{"formula": "bilayer of GaSe-type Ga2SSe (Se-Ga-Ga-S from the bottom) on PtSe2 in AbC BccB stacking", "case": "atomic planes listed from the bottom, A/B/C for anions, layers strained to share one in-plane unit cell", "xc": "rev-vdW-DF2 with spin-orbit coupling", "remark": "not checked against measurements", "valence band edge vs. the vacuum level above the top surface (at 0.24 of the way along Γ→K) [eV]": -5.717, "layer-resolved VBM weight (layer 1, numbered bottom to top) [%]": 72, "layer-resolved VBM weight (layer 2, numbered bottom to top) [%]": 28, "conduction band minimum (CBM) relative to the top-side vacuum level, at 0.44 of the way from Γ to M [eV]": -4.643, "CBM weight on layer 1 from the bottom [%]": 94, "CBM weight on layer 2 from the bottom [%]": 6}
{"formula": "baddeleyite-type hafnia", "case": "Nb–N defect pair (Nb_Hf–N_i), charge -1, spin 1/2, about C1 symmetry, nucleus: Nb with 7 O at 2.00 to 2.33 Å and 1 N at 2.10 Å, part of the defect and with the most spin", "xc": "HSE06", "remark": "this charge is never the stable one", "∫(ρ↑ − ρ↓) dV over the atom's Voronoi cell [electrons]": 0.795, "atomic s spin population ρ_s (PAW sphere) [electrons]": 0.006, "l = 1 component of the spin population in the atom's PAW sphere [electrons]": 0.007, "N_d↑ − N_d↓ in the atom's PAW sphere [electrons]": 0.769}